Simulation summary

Within r²SCAN on HSE06 geometries, the complex formed by a Mg substitutional on Ga and a Fe substitutional on Ga (Mg(Ga)–Fe(Ga)) in β-Ga2O3 (space group C2/m) (charge 0, spin 2, on the Ga site with 6 O at a mean 2.00 Å and the Ga site with 6 O at a mean 2.00 Å, about C1 symmetry) is found to have a net spin magnetization summed over all Fe sites of 3.43 electrons, a net spin magnetization summed over all Ga sites of 0.04 electrons, a net spin magnetization summed over all Mg sites of 0.00 electrons and a net spin magnetization summed over all O sites of 0.52 electrons.